Relaxed structures from a DFT study of Na on Zn's site next to Na on Zn's site in ZnO (P63mc)

They can include metastable forms and reference structures, such as a clean host or a free molecule. Learned potentials proposed many of the starting structures, and made any amorphous part.

A periodic cell (Na2O150Zn148, charge -2), relaxed in DD-r2SCAN (23.1% exact exchange):
300
Lattice="16.1289 0 0 -8.0644 13.968 0 0 0 15.5288" pbc="T T T"
Zn 9.677 1.87 0.004
Zn -3.227 7.432 0.005
Zn 6.452 7.432 0.005
Zn 0.012 13.043 0.002
Zn 3.212 13.043 0.002
O -0.045 1.894 2.001
O 3.269 1.894 2.001
O 6.469 1.868 1.97
O 9.677 1.868 1.976
O 12.885 1.868 1.97
O -1.628 4.671 1.974
O 1.612 4.666 1.964
O 4.853 4.671 1.974
O 8.069 4.658 1.97
O 11.285 4.658 1.97
O -3.229 7.443 1.978
O 6.453 7.443 1.978
O 9.677 7.446 1.966
O -0.002 7.453 1.97
O 3.226 7.453 1.97
O -4.83 10.226 1.963
O -1.608 10.24 1.965
O 1.612 10.243 1.972
O 4.832 10.24 1.965
O 8.055 10.226 1.963
O -3.205 13.036 1.964
O 0.01 13.039 1.976
O 3.214 13.039 1.976
O 6.43 13.036 1.964
O -6.452 13.019 2.179
Zn 1.612 0.942 2.477
Zn 4.845 0.927 2.574
Zn 8.067 0.931 2.587
Zn 11.286 0.931 2.587
Zn 14.508 0.927 2.574
Zn -0.004 3.74 2.578
Zn 3.229 3.74 2.578
Zn 6.453 3.725 2.581
Zn 9.677 3.727 2.59
Zn 12.901 3.725 2.581
Zn -1.612 6.524 2.588
Zn 1.612 6.52 2.576
Zn 4.837 6.524 2.588
Zn 8.067 6.519 2.585
Zn 11.286 6.519 2.585
Zn -3.223 9.312 2.577
Zn -0.001 9.313 2.583
Zn 3.225 9.313 2.583
Zn 6.447 9.312 2.577
Zn 9.677 9.321 2.566
Zn -4.83 12.104 2.571
Zn -1.609 12.104 2.574
Zn 1.612 12.102 2.592
Zn 4.833 12.104 2.574
Zn 8.055 12.104 2.571
O 1.612 0.963 4.519
O 1.612 6.528 4.55
O 9.677 9.303 4.544
O -1.598 12.1 4.548
O 4.823 12.101 4.548
O 4.853 0.932 4.553
O 8.071 0.931 4.559
O 11.283 0.931 4.559
O 14.5 0.932 4.553
O -0.007 3.745 4.555
O 3.232 3.745 4.555
O 6.458 3.73 4.554
O 9.677 3.726 4.562
O 12.895 3.73 4.554
O -1.613 6.524 4.559
O 4.837 6.524 4.559
O 8.064 6.515 4.558
O 11.289 6.515 4.558
O -3.218 9.304 4.551
O 0.003 9.311 4.556
O 3.222 9.311 4.556
O 6.443 9.304 4.551
O -4.81 12.088 4.566
O 1.612 12.102 4.563
O 8.035 12.088 4.566
Zn 0.005 1.863 5.131
Zn 3.22 1.863 5.13
Zn -6.452 13.052 5.061
Zn 6.455 1.866 5.165
Zn 9.677 1.864 5.18
Zn 12.899 1.866 5.165
Zn -1.619 4.658 5.169
Zn 1.612 4.661 5.158
Zn 4.843 4.658 5.169
Zn 8.065 4.657 5.179
Zn 11.289 4.657 5.179
Zn -3.227 7.448 5.172
Zn 6.452 7.448 5.172
Zn 9.677 7.45 5.169
Zn 0.001 7.45 5.174
Zn 3.224 7.45 5.174
Zn -4.838 10.236 5.157
Zn -1.613 10.243 5.167
Zn 1.612 10.241 5.177
Zn 4.838 10.243 5.167
Zn 8.063 10.236 5.157
Zn -3.217 13.037 5.154
Zn 0.001 13.038 5.174
Zn 3.224 13.038 5.174
Zn 6.441 13.037 5.154
O -0.002 1.865 7.11
O 3.227 1.865 7.11
O 6.461 1.868 7.132
O 9.677 1.863 7.148
O 12.892 1.868 7.132
O -1.621 4.659 7.136
O 1.612 4.666 7.125
O 4.846 4.659 7.136
O 8.066 4.655 7.148
O 11.288 4.655 7.148
O -3.226 7.445 7.141
O 0 7.45 7.144
O 3.224 7.45 7.144
O 6.451 7.445 7.141
O 9.677 7.442 7.138
O -4.837 10.23 7.127
O -1.609 10.24 7.136
O 1.612 10.242 7.147
O 4.833 10.24 7.136
O 8.062 10.23 7.127
O -6.452 13.04 7.069
O -3.213 13.035 7.122
O 0.003 13.037 7.143
O 3.222 13.037 7.143
O 6.438 13.035 7.122
Zn 1.612 0.921 7.726
Zn 4.836 0.932 7.727
Zn 14.518 0.932 7.727
Zn 0.002 3.721 7.735
Zn 3.222 3.721 7.735
Zn 9.677 9.311 7.748
Zn -4.849 12.112 7.705
Zn 8.073 12.112 7.705
Zn 8.061 0.931 7.765
Zn 11.293 0.931 7.765
Zn 6.449 3.723 7.766
Zn 9.677 3.724 7.77
Zn 12.905 3.723 7.767
Zn -1.613 6.516 7.764
Zn 1.612 6.514 7.767
Zn 4.837 6.516 7.764
Zn 8.064 6.519 7.765
Zn 11.29 6.519 7.765
Zn -3.226 9.313 7.754
Zn -0.002 9.311 7.766
Zn 3.227 9.311 7.766
Zn 6.45 9.313 7.754
Zn -1.615 12.105 7.758
Zn 1.612 12.106 7.766
Zn 4.84 12.105 7.758
O 1.612 0.923 9.696
O 4.854 0.925 9.682
O 8.066 0.93 9.73
O 11.288 0.93 9.73
O 14.5 0.925 9.682
O 0.002 3.74 9.691
O 3.223 3.74 9.691
O 6.45 3.723 9.732
O 9.677 3.725 9.737
O 12.903 3.723 9.732
O -1.613 6.518 9.729
O 1.612 6.52 9.733
O 4.837 6.518 9.729
O 8.065 6.516 9.732
O 11.289 6.516 9.732
O -3.218 9.305 9.717
O 0 9.31 9.734
O 3.224 9.31 9.734
O 6.442 9.305 9.717
O 9.677 9.304 9.71
O -4.825 12.096 9.666
O -1.606 12.099 9.721
O 1.612 12.104 9.733
O 4.83 12.099 9.721
O 8.05 12.096 9.666
Zn -0.005 1.861 10.329
Zn 3.23 1.861 10.329
Zn 1.612 4.642 10.349
Zn -4.84 10.252 10.327
Zn 8.065 10.252 10.327
Zn -6.452 13.018 10.331
Zn -3.237 13.04 10.323
Zn 6.462 13.04 10.323
Zn 6.437 1.854 10.356
Zn 9.677 1.859 10.354
Zn 12.916 1.854 10.356
Zn -1.601 4.646 10.354
Zn 4.826 4.646 10.354
Zn 8.059 4.653 10.357
Zn 11.295 4.653 10.357
Zn -0.001 7.445 10.355
Zn 3.226 7.445 10.355
Zn -3.225 7.45 10.351
Zn 6.45 7.45 10.351
Zn 9.677 7.456 10.355
Zn -1.618 10.244 10.353
Zn 1.612 10.242 10.352
Zn 4.843 10.244 10.353
Zn -0.005 13.036 10.352
Zn 3.23 13.036 10.352
O -0.179 1.961 12.228
O 3.403 1.961 12.228
O -6.452 12.81 12.229
O 6.494 1.863 12.317
O 9.677 1.862 12.321
O 12.859 1.863 12.317
O -1.635 4.689 12.313
O 1.612 4.663 12.316
O 4.86 4.689 12.313
O 8.066 4.656 12.323
O 11.287 4.656 12.323
O -3.224 7.442 12.315
O 6.449 7.442 12.315
O 9.677 7.438 12.321
O 0.003 7.455 12.323
O 3.221 7.455 12.323
O -4.818 10.178 12.278
O -1.607 10.241 12.32
O 1.612 10.241 12.321
O 4.831 10.241 12.32
O 8.043 10.178 12.278
O -3.203 13.04 12.28
O 0.006 13.03 12.319
O 3.218 13.03 12.319
O 6.428 13.04 12.28
Na 1.612 0.915 12.929
Zn 4.845 0.933 12.928
Zn 8.073 0.921 12.943
Zn 11.28 0.921 12.943
Zn 14.509 0.933 12.928
Zn -0.013 3.72 12.934
Zn 3.238 3.72 12.934
Zn 6.441 3.719 12.929
Zn 9.677 3.722 12.935
Zn 12.912 3.719 12.929
Zn -1.612 6.527 12.943
Zn 1.612 6.51 12.943
Zn 4.837 6.527 12.943
Zn 8.061 6.52 12.936
Zn 11.292 6.52 12.936
Zn -3.221 9.305 12.944
Zn 0 9.314 12.944
Zn 3.225 9.314 12.944
Zn 6.445 9.305 12.944
Zn 9.677 9.325 12.921
Zn -4.827 12.072 12.914
Zn -1.624 12.11 12.94
Zn 1.612 12.101 12.942
Zn 4.849 12.11 12.94
Zn 8.052 12.072 12.914
O -4.64 11.984 14.823
O 7.865 11.984 14.823
O 4.868 0.938 14.907
O 8.077 0.934 14.916
O 11.276 0.934 14.916
O 14.485 0.938 14.907
O 6.463 3.729 14.907
O 9.677 3.725 14.909
O 12.89 3.729 14.907
O -0.031 3.779 14.904
O 3.256 3.779 14.904
O -1.613 6.526 14.913
O 1.612 6.522 14.913
O 4.838 6.526 14.913
O 8.067 6.512 14.91
O 11.287 6.512 14.91
O -3.194 9.267 14.909
O 0.005 9.31 14.913
O 3.219 9.31 14.913
O 6.419 9.267 14.909
O 9.677 9.299 14.9
O -1.564 12.103 14.906
O 1.612 12.101 14.911
O 4.788 12.103 14.906
O 1.612 1.105 15.08
Zn -0.011 1.885 15.519
Zn 3.236 1.885 15.519
Zn 6.457 1.865 15.523
Zn 12.896 1.865 15.523
Zn 1.612 4.634 15.508
Zn -1.63 4.666 15.527
Zn 4.855 4.666 15.527
Zn 8.068 4.655 15.524
Zn 11.285 4.655 15.524
Zn 0.001 7.447 15.523
Zn 3.224 7.447 15.523
Zn 9.677 7.452 15.519
Zn -4.819 10.225 15.507
Zn -1.619 10.248 15.514
Zn 1.612 10.243 15.526
Zn 4.843 10.248 15.514
Zn 8.043 10.225 15.507
Na -6.452 12.99 15.492
Zn -3.213 13.035 15.504
Zn 6.438 13.035 15.505

A periodic cell (Na2O150Zn148, charge -2), relaxed in r2SCAN:
300
Lattice="16.1778 0 0 -8.0889 14.0103 0 0 0 15.6339" pbc="T T T"
Zn 9.706 1.876 0.007
Zn -1.635 4.679 0.001
Zn 4.869 4.679 0.001
Zn 8.092 4.669 -0.001
Zn 11.32 4.669 -0.001
Zn -3.237 7.453 0.009
Zn 6.471 7.453 0.009
Zn 1.617 10.274 0
Zn 0.013 13.083 0.006
Zn 3.222 13.083 0.006
O -0.043 1.899 2.009
O 3.277 1.899 2.009
O 6.487 1.873 1.98
O 9.706 1.874 1.986
O 12.925 1.873 1.98
O -1.632 4.685 1.984
O 1.617 4.68 1.973
O 4.867 4.685 1.984
O 8.093 4.672 1.98
O 11.319 4.672 1.98
O -3.239 7.466 1.988
O -0.001 7.476 1.98
O 3.236 7.476 1.98
O 6.473 7.466 1.988
O 9.706 7.47 1.976
O -4.845 10.259 1.971
O -1.613 10.271 1.974
O 1.617 10.275 1.982
O 4.847 10.271 1.974
O 8.079 10.259 1.971
O -3.216 13.076 1.972
O 0.01 13.079 1.986
O 3.225 13.079 1.986
O 6.451 13.076 1.972
O -6.472 13.06 2.191
Zn 1.617 0.945 2.504
Zn 4.859 0.93 2.594
Zn 8.091 0.934 2.607
Zn 11.321 0.934 2.607
Zn 14.553 0.93 2.594
Zn 6.472 3.736 2.601
Zn 9.706 3.739 2.61
Zn 12.94 3.736 2.601
Zn -0.004 3.75 2.598
Zn 3.238 3.75 2.598
Zn -1.617 6.544 2.609
Zn 1.617 6.539 2.596
Zn 4.851 6.544 2.609
Zn 8.092 6.539 2.606
Zn 11.32 6.539 2.606
Zn -3.233 9.34 2.597
Zn -0.001 9.341 2.603
Zn 3.235 9.341 2.603
Zn 6.467 9.341 2.597
Zn 9.706 9.35 2.586
Zn -4.845 12.141 2.593
Zn -1.614 12.141 2.594
Zn 1.617 12.139 2.613
Zn 4.849 12.141 2.594
Zn 8.079 12.141 2.593
O 1.617 0.965 4.549
O 4.867 0.936 4.581
O 8.095 0.934 4.586
O 11.317 0.934 4.586
O 14.545 0.935 4.581
O 6.478 3.741 4.581
O 9.706 3.737 4.589
O 12.935 3.741 4.581
O -0.007 3.755 4.582
O 3.241 3.755 4.582
O -1.617 6.543 4.587
O 1.617 6.548 4.577
O 4.852 6.544 4.587
O 8.089 6.535 4.585
O 11.323 6.535 4.585
O -3.228 9.332 4.578
O 0.002 9.34 4.583
O 3.232 9.34 4.583
O 6.463 9.332 4.578
O 9.706 9.332 4.571
O -4.825 12.125 4.595
O -1.603 12.138 4.575
O 1.617 12.139 4.591
O 4.838 12.138 4.575
O 8.06 12.125 4.595
Zn -6.472 13.091 5.104
Zn 0.005 1.869 5.171
Zn 3.23 1.869 5.171
Zn 6.474 1.872 5.204
Zn 9.706 1.87 5.218
Zn 12.938 1.872 5.203
Zn -1.624 4.672 5.207
Zn 1.617 4.675 5.196
Zn 4.858 4.673 5.207
Zn 8.089 4.671 5.218
Zn 11.323 4.671 5.218
Zn -3.237 7.471 5.21
Zn 0.001 7.473 5.213
Zn 3.233 7.473 5.213
Zn 6.472 7.471 5.21
Zn 9.706 7.473 5.207
Zn -4.853 10.267 5.196
Zn -1.618 10.275 5.205
Zn 1.617 10.272 5.215
Zn 4.853 10.275 5.205
Zn 8.088 10.267 5.196
Zn -3.226 13.076 5.193
Zn 0.001 13.077 5.212
Zn 3.234 13.077 5.212
Zn 6.461 13.076 5.193
O -6.472 13.08 7.117
O -0.002 1.871 7.157
O 3.236 1.871 7.157
O 6.481 1.874 7.178
O 9.706 1.869 7.193
O 12.931 1.874 7.178
O -1.626 4.673 7.181
O 1.617 4.68 7.17
O 4.86 4.673 7.181
O 8.09 4.67 7.193
O 11.322 4.67 7.193
O -3.236 7.468 7.187
O 0.001 7.472 7.19
O 3.234 7.473 7.19
O 6.47 7.468 7.187
O 9.706 7.464 7.183
O -4.852 10.261 7.173
O -1.614 10.272 7.182
O 1.617 10.273 7.193
O 4.848 10.272 7.182
O 8.086 10.261 7.172
O -3.223 13.074 7.168
O 0.003 13.077 7.188
O 3.232 13.077 7.188
O 6.457 13.074 7.168
Zn 1.617 0.924 7.785
Zn 4.851 0.935 7.783
Zn 8.085 0.934 7.821
Zn 11.327 0.934 7.821
Zn 14.561 0.935 7.783
Zn 0.002 3.733 7.791
Zn 3.232 3.733 7.791
Zn 6.468 3.734 7.823
Zn 9.706 3.735 7.825
Zn 12.944 3.734 7.823
Zn -1.617 6.535 7.819
Zn 1.617 6.534 7.823
Zn 4.852 6.535 7.819
Zn 8.088 6.539 7.821
Zn 11.324 6.539 7.821
Zn -3.235 9.341 7.81
Zn -0.002 9.339 7.822
Zn 3.236 9.339 7.822
Zn 6.47 9.341 7.81
Zn 9.706 9.339 7.804
Zn -4.863 12.149 7.762
Zn -1.62 12.141 7.814
Zn 1.617 12.142 7.821
Zn 4.854 12.141 7.814
Zn 8.098 12.149 7.762
O 4.868 0.928 9.746
O 14.544 0.928 9.746
O -4.839 12.133 9.73
O 8.074 12.133 9.73
O 1.617 0.926 9.762
O 8.09 0.933 9.793
O 11.322 0.933 9.793
O 6.469 3.734 9.795
O 9.706 3.736 9.8
O 12.943 3.734 9.795
O 0.002 3.752 9.755
O 3.232 3.752 9.755
O -1.617 6.537 9.791
O 1.617 6.539 9.796
O 4.852 6.537 9.791
O 8.089 6.536 9.795
O 11.323 6.536 9.795
O -3.227 9.333 9.78
O 0 9.338 9.797
O 3.234 9.338 9.797
O 6.462 9.333 9.78
O 9.706 9.333 9.773
O -1.611 12.136 9.785
O 1.617 12.141 9.796
O 4.845 12.136 9.785
Zn -0.006 1.867 10.401
Zn 3.241 1.867 10.402
Zn 6.457 1.859 10.43
Zn 9.706 1.865 10.427
Zn 12.955 1.859 10.43
Zn -1.606 4.66 10.427
Zn 1.617 4.656 10.424
Zn 4.84 4.66 10.427
Zn 8.083 4.668 10.43
Zn 11.329 4.667 10.43
Zn -3.235 7.472 10.424
Zn -0.001 7.467 10.428
Zn 3.236 7.467 10.428
Zn 6.469 7.472 10.424
Zn 9.706 7.478 10.429
Zn -4.855 10.283 10.4
Zn -1.623 10.274 10.426
Zn 1.617 10.273 10.425
Zn 4.857 10.274 10.426
Zn 8.089 10.283 10.4
Zn -6.472 13.056 10.404
Zn -3.246 13.08 10.397
Zn -0.005 13.076 10.426
Zn 3.239 13.076 10.426
Zn 6.481 13.079 10.397
O -0.18 1.967 12.307
O 3.415 1.967 12.307
O -6.472 12.847 12.309
O 6.515 1.869 12.398
O 9.706 1.868 12.401
O 12.898 1.869 12.398
O -1.64 4.704 12.394
O 1.617 4.676 12.397
O 4.875 4.704 12.394
O 8.091 4.67 12.403
O 11.321 4.67 12.403
O -3.234 7.464 12.395
O 0.004 7.478 12.403
O 3.231 7.478 12.403
O 6.469 7.464 12.395
O 9.706 7.461 12.401
O -4.832 10.208 12.358
O 8.067 10.208 12.358
O -1.612 10.272 12.4
O 1.617 10.272 12.401
O 4.846 10.272 12.4
O -3.214 13.08 12.362
O 0.006 13.07 12.399
O 3.228 13.07 12.399
O 6.448 13.08 12.362
Na 1.617 0.919 13.011
Zn 4.86 0.936 13.019
Zn 8.098 0.924 13.035
Zn 11.314 0.924 13.035
Zn 14.552 0.936 13.019
Zn -0.014 3.731 13.025
Zn 3.249 3.73 13.025
Zn 6.46 3.73 13.02
Zn 9.706 3.734 13.025
Zn 12.952 3.73 13.02
Zn -1.617 6.547 13.034
Zn 1.617 6.529 13.034
Zn 4.851 6.547 13.034
Zn 8.086 6.539 13.026
Zn 11.327 6.539 13.026
Zn -3.23 9.332 13.035
Zn 0 9.342 13.034
Zn 3.234 9.342 13.034
Zn 6.464 9.333 13.035
Zn 9.706 9.353 13.012
Zn -4.842 12.107 13.003
Zn -1.629 12.147 13.031
Zn 1.617 12.138 13.032
Zn 4.864 12.147 13.031
Zn 8.076 12.107 13.003
O -4.653 12.021 14.918
O 7.888 12.021 14.918
O 4.881 0.941 15.005
O 8.101 0.937 15.014
O 11.311 0.937 15.014
O 14.531 0.941 15.005
O 6.483 3.74 15.004
O 9.706 3.737 15.006
O 12.929 3.74 15.004
O -0.031 3.789 15.001
O 3.266 3.789 15.001
O -1.618 6.545 15.011
O 1.617 6.541 15.011
O 4.852 6.545 15.011
O 8.091 6.532 15.007
O 11.321 6.532 15.007
O -3.204 9.294 15.007
O 0.005 9.338 15.011
O 3.229 9.338 15.011
O 6.438 9.294 15.007
O 9.706 9.329 14.998
O -1.568 12.14 15.004
O 1.617 12.138 15.009
O 4.803 12.14 15.004
O 1.617 1.105 15.169
Zn -0.007 1.889 15.625
Zn 3.242 1.889 15.625
Zn 6.476 1.871 15.631
Zn 12.936 1.871 15.631
Zn 1.617 4.648 15.615
Zn 0.001 7.469 15.631
Zn 3.233 7.469 15.631
Zn 9.706 7.475 15.627
Zn -4.832 10.256 15.614
Zn -1.623 10.28 15.621
Zn 4.858 10.28 15.621
Zn 8.067 10.256 15.614
Na -6.472 13.025 15.604
Zn -3.223 13.075 15.611
Zn 6.458 13.075 15.611

A periodic cell (Na2O150Zn148, charge -1, net moment 1 μB), relaxed in HSEsol:
300
Lattice="16.0773 0 0 -8.0386 13.9233 0 0 0 15.5023" pbc="T T T"
Zn 9.645 1.863 0.004
Zn -1.632 4.664 0.001
Zn 1.606 4.655 -0.001
Zn 4.845 4.664 0.001
Zn -3.218 7.408 0.005
Zn -0.001 7.433 -0.001
Zn 3.214 7.433 -0.001
Zn 6.431 7.408 0.005
Zn 0.017 12.998 0.006
Zn 3.195 12.998 0.006
Zn -0.129 1.949 0.052
Zn 3.342 1.95 0.051
O -0.023 1.881 1.995
O 3.236 1.881 1.994
O 6.435 1.861 1.965
O 9.645 1.862 1.969
O 12.855 1.861 1.965
O -1.614 4.648 1.968
O 1.606 4.647 1.968
O 4.827 4.648 1.968
O 8.039 4.641 1.962
O 11.251 4.641 1.962
O -3.218 7.422 1.971
O -0.002 7.427 1.966
O 3.215 7.427 1.966
O 6.431 7.422 1.971
O 9.645 7.425 1.957
O -4.821 10.21 1.955
O -1.606 10.21 1.959
O 1.606 10.211 1.966
O 4.819 10.21 1.959
O 8.034 10.21 1.955
O -3.203 13.001 1.963
O 0.006 12.999 1.972
O 3.207 12.999 1.972
O 6.415 13.001 1.963
O -6.432 13.025 2.091
Zn 1.606 0.943 2.592
Zn 4.834 0.92 2.593
Zn 8.04 0.93 2.585
Zn 11.25 0.93 2.585
Zn 14.456 0.92 2.593
Zn -0.004 3.737 2.604
Zn 3.217 3.737 2.604
Zn 6.433 3.715 2.583
Zn 9.645 3.717 2.585
Zn 12.858 3.715 2.583
Zn -1.61 6.504 2.587
Zn 1.606 6.505 2.584
Zn 4.823 6.504 2.587
Zn 8.042 6.499 2.579
Zn 11.248 6.499 2.579
Zn -3.219 9.287 2.57
Zn -0.003 9.285 2.58
Zn 3.215 9.285 2.58
Zn 6.432 9.287 2.57
Zn 9.645 9.291 2.56
Zn -4.833 12.079 2.561
Zn -1.606 12.065 2.575
Zn 1.606 12.064 2.589
Zn 4.819 12.065 2.575
Zn 8.045 12.079 2.561
O 8.04 0.931 4.549
O 11.25 0.931 4.549
O 6.432 3.716 4.547
O 9.645 3.714 4.549
O 12.858 3.716 4.547
O 1.606 6.501 4.547
O 8.038 6.495 4.544
O 11.252 6.495 4.544
O -3.212 9.278 4.537
O 0.001 9.281 4.545
O 3.212 9.281 4.545
O 6.425 9.278 4.537
O 9.645 9.277 4.53
O -4.812 12.063 4.546
O -1.601 12.066 4.541
O 4.814 12.066 4.541
O 8.025 12.063 4.546
O 4.826 0.934 4.555
O 14.464 0.934 4.555
O 1.606 0.957 4.564
O -0.004 3.724 4.561
O 3.217 3.724 4.561
O -1.607 6.499 4.55
O 4.82 6.499 4.55
O 1.606 12.066 4.552
Zn -4.825 10.21 5.144
Zn 8.038 10.21 5.144
Zn -6.432 13.002 5.12
Zn -0.003 1.862 5.177
Zn 3.216 1.862 5.177
Zn 6.433 1.86 5.167
Zn 9.645 1.858 5.17
Zn 12.857 1.861 5.167
Zn -1.616 4.645 5.173
Zn 1.606 4.648 5.174
Zn 4.829 4.645 5.173
Zn 8.038 4.643 5.17
Zn 11.252 4.643 5.17
Zn -3.219 7.427 5.16
Zn -0.001 7.428 5.169
Zn 3.214 7.428 5.169
Zn 6.432 7.427 5.16
Zn 9.645 7.428 5.157
Zn -1.609 10.211 5.157
Zn 1.606 10.209 5.167
Zn 4.822 10.211 5.157
Zn -3.214 12.993 5.154
Zn -0.001 12.996 5.165
Zn 3.214 12.996 5.165
Zn 6.426 12.993 5.155
O 0.001 1.857 7.138
O 3.211 1.857 7.138
O 6.435 1.86 7.127
O 9.645 1.857 7.132
O 12.855 1.86 7.127
O -1.613 4.641 7.133
O 1.606 4.647 7.132
O 4.825 4.641 7.133
O 8.038 4.639 7.132
O 11.253 4.639 7.132
O -3.217 7.421 7.123
O 0 7.425 7.131
O 3.213 7.425 7.131
O 6.43 7.421 7.123
O 9.645 7.418 7.119
O -4.823 10.202 7.108
O -1.605 10.208 7.12
O 1.606 10.209 7.13
O 4.818 10.208 7.12
O 8.036 10.202 7.108
O -6.432 13.001 7.1
O -3.208 12.995 7.115
O 0.001 12.996 7.127
O 3.212 12.996 7.127
O 6.421 12.995 7.115
Zn 4.824 0.926 7.738
Zn 14.466 0.926 7.738
Zn 8.038 6.498 7.749
Zn 11.252 6.498 7.749
Zn -3.217 9.282 7.735
Zn 6.429 9.282 7.735
Zn 9.645 9.28 7.729
Zn -4.827 12.066 7.714
Zn -1.609 12.065 7.743
Zn 1.606 12.067 7.749
Zn 4.822 12.065 7.743
Zn 8.04 12.066 7.714
Zn 1.606 0.918 7.77
Zn 8.036 0.927 7.752
Zn 11.254 0.927 7.752
Zn 0 3.713 7.751
Zn 3.213 3.713 7.751
Zn 6.43 3.711 7.758
Zn 9.645 3.713 7.754
Zn 12.86 3.711 7.758
Zn -1.61 6.498 7.751
Zn 1.606 6.498 7.758
Zn 4.822 6.498 7.751
Zn -0.003 9.283 7.75
Zn 3.216 9.283 7.75
O 1.606 0.914 9.738
O 4.835 0.924 9.69
O 8.039 0.926 9.712
O 11.251 0.926 9.712
O 14.455 0.924 9.69
O 0 3.724 9.704
O 3.212 3.724 9.704
O 6.43 3.71 9.718
O 9.645 3.712 9.717
O 12.86 3.71 9.718
O -1.607 6.497 9.711
O 1.606 6.499 9.72
O 4.82 6.497 9.711
O 8.038 6.494 9.71
O 11.252 6.494 9.71
O -3.206 9.273 9.693
O 0 9.28 9.712
O 3.213 9.28 9.712
O 6.419 9.273 9.693
O 9.645 9.271 9.686
O -4.808 12.051 9.667
O -1.601 12.06 9.702
O 1.606 12.065 9.71
O 4.814 12.06 9.702
O 8.02 12.051 9.667
Zn 6.425 1.85 10.341
Zn 12.865 1.85 10.341
Zn -0.015 1.857 10.343
Zn 3.228 1.858 10.343
Zn 9.645 1.854 10.334
Zn -1.606 4.638 10.338
Zn 1.606 4.637 10.34
Zn 4.819 4.638 10.338
Zn 8.036 4.64 10.338
Zn 11.254 4.64 10.338
Zn -3.217 7.425 10.33
Zn -0.003 7.425 10.335
Zn 3.216 7.425 10.335
Zn 6.43 7.425 10.33
Zn 9.645 7.428 10.334
Zn -4.823 10.204 10.308
Zn -1.613 10.209 10.331
Zn 1.606 10.21 10.33
Zn 4.826 10.209 10.331
Zn 8.036 10.204 10.308
Zn -6.432 12.951 10.331
Zn -3.22 12.992 10.311
Zn -0.003 12.993 10.331
Zn 3.216 12.993 10.331
Zn 6.433 12.992 10.311
O -6.432 12.736 12.233
O -0.164 1.948 12.255
O 3.377 1.949 12.255
O 6.473 1.857 12.301
O 9.645 1.857 12.296
O 12.818 1.857 12.301
O 8.04 4.639 12.3
O 11.25 4.639 12.3
O -1.634 4.675 12.298
O 1.606 4.655 12.307
O 4.847 4.675 12.298
O -3.215 7.413 12.289
O 0.001 7.433 12.299
O 3.212 7.433 12.299
O 6.428 7.414 12.289
O 9.645 7.41 12.295
O -4.8 10.129 12.254
O 8.013 10.129 12.254
O -1.603 10.207 12.294
O 1.606 10.209 12.294
O 4.816 10.207 12.294
O -3.19 12.996 12.265
O 0.007 12.989 12.293
O 3.206 12.989 12.293
O 6.403 12.996 12.265
Na 1.607 0.869 12.818
Zn 4.846 0.923 12.903
Zn 8.052 0.915 12.918
Zn 11.238 0.915 12.918
Zn 14.444 0.923 12.903
Zn -0.02 3.73 12.9
Zn 3.233 3.73 12.9
Zn 6.427 3.708 12.909
Zn 9.645 3.71 12.912
Zn 12.863 3.708 12.909
Zn -1.609 6.513 12.919
Zn 1.606 6.505 12.919
Zn 4.822 6.513 12.919
Zn 8.036 6.497 12.912
Zn 11.255 6.497 12.912
Zn -3.204 9.266 12.921
Zn 0 9.287 12.918
Zn 3.212 9.287 12.918
Zn 6.417 9.266 12.921
Zn 9.645 9.285 12.899
Zn -4.79 12.003 12.882
Zn 8.003 12.003 12.882
Zn -1.61 12.066 12.916
Zn 1.606 12.061 12.917
Zn 4.823 12.066 12.916
O -4.62 11.953 14.793
O 7.833 11.953 14.793
O 4.842 0.929 14.889
O 8.051 0.927 14.886
O 11.239 0.927 14.886
O 14.448 0.929 14.889
O 6.433 3.712 14.884
O 9.645 3.711 14.881
O 12.858 3.712 14.884
O -0.016 3.758 14.884
O 3.229 3.759 14.884
O -1.604 6.504 14.885
O 1.606 6.508 14.887
O 4.817 6.504 14.885
O 8.038 6.49 14.881
O 11.252 6.49 14.881
O -3.184 9.238 14.881
O 6.396 9.238 14.881
O 0.006 9.282 14.883
O 3.207 9.282 14.883
O 9.645 9.274 14.873
O -1.554 12.062 14.877
O 1.606 12.062 14.88
O 4.767 12.062 14.877
O 1.606 1.194 15.06
Na -6.432 12.913 15.404
Zn 6.452 1.855 15.499
Zn 12.838 1.855 15.499
Zn 8.041 4.639 15.497
Zn 11.249 4.639 15.497
Zn 9.645 7.428 15.49
Zn -4.8 10.19 15.479
Zn -1.61 10.213 15.489
Zn 1.606 10.212 15.501
Zn 4.823 10.213 15.489
Zn 8.013 10.19 15.479
Zn -3.185 12.975 15.489
Zn 6.398 12.975 15.489
